Compound, Symmetry, Case, Method, Remark, Result
YInS2, R-3m, -, DFT-r2SCAN, -, formation energy -1.64 eV per atom
LiLa2AuO2Te2, P-4m2, "+1.5% biaxial strain in the (001) plane, other dimensions held", DFT-PBEsol, without LO-TO splitting, highest zone-center phonon 390 cm⁻¹